DFT results

| crystal | case | method | net spin moment [μB] |
|---|---|---|---|
| individual N atom on a defect-free, free-standing trigonal prismatic (1H) MoS2 monolayer | at its landing site | rev-vdW-DF2 on r2SCAN+rVV10 geometries | 1 |